GaAl4P2Sb3 in R3m by DFT-PBEsol -> theoretical band gap 0.24 eV
AlIn$_5$As$_6$ in P3m1, trigonal, neutral $\mathrm{Al_{i}}$ center, calculated in a cell of 36 atoms by rSCAN -> theoretical E$_{LUMO}$ − E$_{HOMO}$ 0.000 eV
rock-salt InAs in Fm-3m, (001) surface, 11.5 Å film by DFT (LDA) (remark: doubtful: it includes the strain energy of another functional's geometry) -> specific surface energy 0.46 J m-2; vs measured: InAs (F-43m): surface energy = 0.43 J/m² (single crystal, (110) face, indentation)
AlZr$_2$C MAX phase by DFT-PBEsol -> density of states within about 0.4 eV of the Fermi energy 0.430 states/eV per atom